DFT results

Within DFT (PBEsol), BiInF$_6$ [R$\bar{3}$] (remark: without LO-TO splitting) is found to have a highest zone-center phonon frequency of 552 cm⁻¹.
Within DFT (r2SCAN), Ag$_2$CdSe$_4$ [I4$_1$/a] is found to have a volume of 23.1 Å³ per atom.
Within DFT (r2SCAN), Sr$_2$CaIn$_2$As$_4$ [C2/m] is found to have a volume of 29.2 Å³ per atom.
Within DFT (r2SCAN), ordered Mg$_{0.2}$Cd$_{0.8}$O [I4/m] is found to have a volume of 12.4 Å³ per atom.
Within DFT (r2SCAN), K4H2ClBr [P2/m] is found to have a lowest optical phonon at the zone centre (negative if imaginary) of 56.52 cm⁻¹.
CaZn$_3$ [Pm$\bar{3}$m] was studied in DFT (PBEsol), where its density equals 5.170 g/cm³, its mean distance to the nearest neighbour equals 2.993 Å, its lattice constant a equals 4.233 Å and its mean distance from the Zn site to its 12 nearest neighbours equals 2.993 Å.
Within hybrid DFT (HSE06), manganese disilicide [I4/mcm] is found to have a formation energy of 0.32 eV per atom.
LaNi$_2$Ga [R$\bar{3}$m] was studied in DFT (PBEsol), where its lowest optical phonon at the zone centre (negative if imaginary) equals 83.08 cm⁻¹.
Y3Pt2Zn [P4/mmm] (on the lattice of Y3Co2Zn) was studied in DFT (r2SCAN), where its lowest optical phonon at the zone centre (negative if imaginary) equals 61.01 cm⁻¹.
niobium disilicide [Cmcm] was studied in DFT (r2SCAN), where its longest distance from Nb to its first shell of neighbours equals 2.969 Å.
HfNbCr4 [F-43m] was studied in MACE-MPA-0 (machine-learned potential), where its bulk modulus equals 202 GPa.
Li$_2$SiS$_3$ [Cc] was studied in hybrid DFT (HSE06) (remark: without LO-TO splitting), where its highest zone-center phonon frequency equals 601 cm⁻¹.
Within MEAM (force field), L12 TiPd$_3$ (biaxial ε$_∥$ = -2%, (001) plane) is found to have a lowest optical phonon at the zone centre (negative if imaginary) of 128.7 cm⁻¹.
Within DFT (PBEsol), Ir5Al3 [Cmmm] is found to have a formation energy of -0.56 eV per atom.
Within PET-OMat-S (machine-learned potential), Ga2Al2N3Sb [P3m1] (at 5 GPa) is found to have a lowest optical phonon at the zone centre (negative if imaginary) of 24.16 cm⁻¹.
ordered Hf$_{0.5}$Zr$_{2.5}$Rh$_2$Cu [I4mm] was studied in r2SCAN-L, where its density of states within about 0.4 eV of the Fermi level equals 0.853 states/eV per atom.